We ran DFT-PBEsol on Mn on In's site in zinc-blende InAs in F-43m (charge -1, 5 unpaired electrons) (remark: the host's gap nearly or wholly closes in this functional) and found that its on-site force constant of Mn (in any direction) is 6.8 eV/Å².